Computed values

Formula, Symmetry, Theory, Remark, Mixing energy relative to In2CO and Al2CO in the P3m1 structure [meV per atom]
AlInCO, P3m1, SevenNet-0 (machine-learned potential), doubtful: the cell and its end members may not have kept one structure, 192.2